First-principles data

PBEsol+DMFT gives Ni3AuO in Pm-3m a maximum dynamically screened moment of a d shell in the paramagnetic state of 0.323 μB, a maximum equal-time d-shell moment of 1.040 μB and a quasiparticle mass renormalization of 2.160.
PBEsol+DMFT predicts that Pt7MnSi2 in I4/mmm (uniaxial ε_[001] = -3%, ε⊥ = 0) has a maximum dynamically screened moment of a d shell in the paramagnetic state of 3.991 μB and a maximum equal-time d-shell moment of 4.091 μB.
PBEsol+DMFT gives Ga3Co4Mn in Pmmm a maximum dynamically screened moment of a d shell in the paramagnetic state of 3.445 μB and a maximum equal-time d-shell moment of 3.624 μB.
PBEsol+DMFT gives GaRuCl6 in R-3 (+1.5% isotropic strain within the (0001) plane) a maximum dynamically screened moment of a d shell in the paramagnetic state of 0.905 μB and a maximum equal-time d-shell moment of 1.467 μB.
PBEsol+DMFT predicts that Y7Ni2TeSe in Imm2 has a maximum dynamically screened moment of a d shell in the paramagnetic state of 0.037 μB, a maximum equal-time d-shell moment of 1.035 μB and a quasiparticle mass renormalization of 1.032.
PBEsol+DMFT gives MoVPtS6 in Cm (at 2 GPa) a maximum dynamically screened moment of a d shell in the paramagnetic state of 0.201 μB, a maximum equal-time d-shell moment of 1.775 μB and a quasiparticle mass renormalization of 1.126.
PBEsol+DMFT gives Ti3Se4 in C2/m (uniaxial ε_[001] = +1.5%, ε⊥ = 0) a maximum dynamically screened moment of a d shell in the paramagnetic state of 0.490 μB, a maximum equal-time d-shell moment of 1.598 μB and a quasiparticle mass renormalization of 1.391.
PBEsol+DMFT gives SnCoIn2 in F-43m a maximum dynamically screened moment of a d shell in the paramagnetic state of 1.379 μB, a maximum equal-time d-shell moment of 1.773 μB and a quasiparticle mass renormalization of 4.402.